amorphous InGaZnO4 (a-InGaZnO4), O atom (bonded to 2 Ga and 1 Zn; 2.81 Å from the defect) at an O vacancy holding one H (charge +1; as H on metal; the missing O was bonded to 1 In and 3 Ga; nearest metals Ga at 2.0 Å, Ga at 2.3 Å, Ga at 2.4 Å, In at 2.5 Å and Ga at 3.7 Å)
functional: HSE06 on r²SCAN geometries
remark: such values missed their lab check; a learned potential made the glass
¹⁷O NMR quadrupolar coupling parameter C_Q: 5.57 MHz

interstitial hydrogen in amorphous indium gallium zinc oxide (In:Ga:Zn = 2:3:1), 174-atom sample no. 2
functional: HISS + transition-state theory with r²SCAN prefactors
remark: a learned potential made the glass; the activation energy is too high, to judge by measurements
log10 of the defect diffusivity in cm²/s, charge +1, 100 °C: -21.0
log10 of the defect diffusivity in cm²/s, charge +1, 200 °C: -16.9
log10 of the defect diffusivity in cm²/s, charge +1, 300 °C: -14.3
log10 of the defect diffusivity in cm²/s, charge +1, 400 °C: -12.4

non-crystalline HfF4, ligand transfer F* + Si(CH3)4 → CH3* + SiF(CH3)3, which hands CH3 to a top Hf atom (originally bonded to 6 F), 1.39 nm² cell
functional: ωB97M-V//r²SCAN+rVV10
remark: r2SCAN+rVV10 missed its lab check on barriers; one site of one small amorphous model; the barrier may be largely the molecule's release from another site
activation energy from the adsorbed state: 1.33 eV
energy of the transition state relative to the isolated reactants: 0.80 eV
reverse barrier from the adsorbed products: 1.21 eV
effective barrier including desorption, defined as the largest rise from any state to a later state: 1.33 eV

amorphous In-Ga-Zn oxide (In:Ga:Zn = 3:1:2), O atom (bonded to 1 In, 1 Ga and 2 Zn; 3.12 Å from the defect) at an O vacancy holding one H (charge +1; as H on metal; the missing O was bonded to 2 In, 1 Ga and 1 Zn; nearest metals Zn at 1.8 Å, In at 2.0 Å, In at 2.1 Å, Ga at 2.8 Å and Ga at 3.5 Å)
functional: r²SCAN
remark: not checked against measurements; a learned potential made the glass; without the cell's charged background, about 0.2 eV higher per unit of positive charge; with the core hole its sign may differ
initial-state O 1s core-level shift (CLS) from the mean O binding energy in the defect-free film: -0.43 eV
change in the atom's initial-state O 1s binding energy on introducing the defect: -0.06 eV

diamond cubic Si [Fd-3m], Sb on Si's site next to interstitial C, charge 0, Cs symmetry
functional: r²SCAN
average C–Si bond length (3 bonds of the defect C, 64-site supercell, single k-point): 1.772 Å
net μ_spin: 1 μ_B

amorphous In-Zn oxide (In:Zn = 1:2), H atom (neighbours Zn at 1.77 Å (which has 4 O), Zn at 1.81 Å (5 O), Zn at 1.94 Å (4 O); nearest O at 2.25 and 2.30 Å) with the most spin in its sphere at interstitial H (charge 0; as H on metal; nearest metals Zn at 1.8 Å, Zn at 1.8 Å, Zn at 1.9 Å, Zn at 2.8 Å and In at 3.2 Å)
functional: HSE06 on r²SCAN geometries
remark: a learned potential made the glass; this form is never the stable one in HSE06
local s spin magnetization inside the PAW sphere: 0.221 electrons

Mo(110)-(2×1)-O (0.5 ML, threefold hollow sites), Mo(CO)6 adsorbed, 1.12 nm² cell
functional: r²SCAN+rVV10
Δμ per cell on adsorption (positive for positive end outward): -0.10 e Å
work function change upon adsorption: 0.16 eV
vibrational zero-point term in the adsorption energy: -0.01 eV
adsorption entropy from harmonic vibrational frequencies at 250 °C and 1 bar: -205 J/(mol K)

ZrAl [Cmcm], substitutional Al on the Zr sublattice paired with a single Zr vacancy
functional: PBEsol + transition-state theory with r²SCAN vibrations
remark: the same calculation in r2SCAN missed its lab check on diffusion in compounds; its lowest form is Al vacancy plus 2 × Al on Zr's site
lg D of the migrating defect in the [100] direction (a axis), D in cm² s⁻¹, 300 °C: -18.0

diamond (carbon), substitutional Cl atom
functional: DD-RSH-CAM
minimum Cl–C interatomic distance in charge state +2: 1.75 Å
chlorine displacement from the lattice site in the +2 charge state: 0.17 Å
minimum Cl–C interatomic distance in charge state +1: 1.74 Å
chlorine displacement from the lattice site in the +1 charge state: 0.33 Å
minimum Cl–C interatomic distance in charge state 0: 1.72 Å
chlorine displacement from the lattice site in the 0 charge state: 0.34 Å

F-covered bixbyite In2O3(111) with 10.1 F atoms per nm², etch step *InF4 + *O + HF(g) + HF(g) → *InF4-F + *O-H + HF(g) (HF splitting its H-F bond over InF4 and O, with a second HF as the proton's relay), 1.78 nm² cell
functional: r²SCAN+rVV10
remark: other bonds change too; the saddle covers only a later part of the step; the saddle may be that of another motion; the surface has many forms, and lower ones may exist
zero-point vibrational energy correction to the barrier from the adsorbed state: 0.09 eV

cyclo[CCCH2CH2CCHCH2CH] adsorbed on Rh(211)
functional: rev-vdW-DF2
minimum adsorbate–surface C–Rh distance: 2.06 Å
longest C–C bond in the adsorbed species: 1.56 Å

wurtzite CoO(0001) with 5.7 bridging OH per nm² (a model of cobalt's native oxide), butylphosphonic acid adsorbed, 1.40 nm² cell
functional: transition-state theory on r²SCAN+rVV10
remark: not checked against measurements
Arrhenius E_des for intact molecular desorption at 250 °C: 2.23 eV
base-10 logarithm of the Arrhenius A factor for non-dissociative desorption in s⁻¹ at 250 °C: 20.9
log10 of the rate constant for non-dissociative desorption in s⁻¹ at 150 °C: -5.6
log10 of the rate constant for non-dissociative desorption in s⁻¹ at 250 °C: -0.5
log10 of the rate constant for non-dissociative desorption in s⁻¹ at 350 °C: 2.9
log10 of the rate constant for non-dissociative desorption in s⁻¹ at 450 °C: 5.4

β-Si3N4(0001) with 6.0 NH2 and 6.0 NH per nm², etch step (*N)2(*NH)SiF + H2O(g) → (*N)2SiF(OH)···*NH2 (H2O adding across the Si-N back bond (to *NH)), 1.50 nm² cell
functional: rev-vdW-DF2//r²SCAN+rVV10
remark: r2SCAN+rVV10 missed its lab check on barriers
activation energy from the adsorbed state: 1.65 eV
energy of the transition state relative to the isolated reactants: 1.24 eV
backward reaction barrier: 0.63 eV

near-interfacial H_i defect in an a-HfO2/a-In3GaZn2O8 stack, 0.2 Å into the amorphous HfO2 from interface 1, bonded to 1 O at charge +1, bonded to 1 In + 1 Zn at charge -1
functional: HSE
remark: one site in one model
total spin moment in charge state +1: 0.00 μ_B
length of the shortest bond formed by the H atom, with O, charge state +1: 0.961 Å
IAO partial charge on H (charge state +1): 0.36 e

isolated system of one neutral beryllium atom and one neutral chromium atom, lowest electronic state found, spin-unrestricted
functional: scalar-relativistic MP2
remark: unlike r2SCAN's
excess of α over β electrons at an interatomic distance of 1.2 Å: 0.00
excess of α over β electrons at an interatomic distance of 1.6 Å: 6

amorphous HfO2 on amorphous SiO2 (model 2), Si atom (bonded to 4 O at 1.59 to 1.61 Å; 6.1 Å into the amorphous SiO2 from the interface) in a stack
functional: r²SCAN ΔSCF on HSE06 geometries
remark: atoms' shifts narrowly missed their lab check; one small model of the interface; the frozen core made Si's shifts 12% too large in test molecules
Si 2p binding energy shift relative to the average inside the amorphous SiO2: -0.04 eV